{"compound": "Co2RuSi6", "space_group": "P-3m1", "method": "PET-OMat-S (machine-learned potential)", "lowest optical-branch frequency at the BZ center (negative for an imaginary mode) [cm^-1]": 104.1}